Calculated properties

NaTl2CrF6 (Fm-3m) | PBE | atomic volume 15.9 Å³ per atom
Ra2CrWO6 (Cmc21) | r2SCAN+U+rVV10 | ρ 9.14 g/cm³ | formation energy with respect to competing phases 4 meV per atom
cubic caesium antimonide | PBE | enthalpy of formation -0.34 eV/atom
K2Mn(BO3)2 (R-3m) | r2SCAN | ρ 3.33 g/cm³ | formation energy with respect to competing phases 71 meV per atom | cohesive energy 5.41 eV/atom
Cs5TlTe2S (Amm2) | optB86b-vdW | enthalpy of formation -0.99 eV/atom
RbCaAs (F-43m) | r2SCAN+rVV10 | atomic volume 31.0 Å³ per atom
Cs7Th6Br6Cl25 (R-3) | r2SCAN+rVV10 | ρ 4.61 g/cm³ | cohesive energy 4.37 eV/atom
Yb3VO5 (P4/ncc) | r2SCAN+U | largest local moment 1.43 μ_B | μ0M 0.09 T | magnitude of the spin polarization at the Fermi level 100 % | ferromagnetic stabilization energy relative to the lowest competing magnetic order 11 meV per magnetic atom